Task: estimate the r²SCAN on HSE06 geometries result for Mn on Ti's site in tetragonal SrTiO3 [I4/mcm] (charge 0, spin 3/2, about C1 symmetry, nucleus: Mn with 6 O at 1.86 to 1.96 Å, part of the defect and with the most spin) (remark: some of the distortion may be the host's own; its structure isn't quite that of the measured centre).
Answer: ∫(ρ↑ − ρ↓) dV over the atom's Voronoi cell 2.742 electrons

Q: What does HSE06 give for niobium incorporated on the silicon sublattice in zinc-blende Si0.5Ge0.5 (an ordered alloy, charge 0, spin 1/2, about D2d symmetry, nucleus: Si with 4 Ge at 2.40 Å, 3.95 Å from the atom with the most spin, mean of 4 alike)?
A: The ∫(ρ↑ − ρ↓) dV over the atom's Voronoi cell is -0.002 electrons and the l = 1 component of the spin population in the atom's PAW sphere is -0.001 electrons.

Task: estimate the PBEsol on HSE06 geometries result for Pd on Si's site in 4H-SiC [P63mc] (4H polytype, charge +1, spin 1/2, on the hexagonal site of Si, about C3v symmetry, nucleus: Si with 4 C at 1.87 to 1.88 Å, 5.01 Å from the atom with the most spin, mean of 3 alike).
Answer: ∫(ρ↑ − ρ↓) dV over the atom's Voronoi cell 0.017 electrons

Q: What does PBEsol on HSE06 geometries give for the titanium–boron complex (Ti_Si–B_Si) in beta-Si3N4 [P63/m] (charge 0, spin 1/2, about Cs symmetry, nucleus: Si with 4 N at 1.73 to 1.74 Å, 3.36 Å from the atom with the most spin, mean of 2 alike)?
A: The ∫(ρ↑ − ρ↓) dV over the atom's Voronoi cell is 0.001 electrons.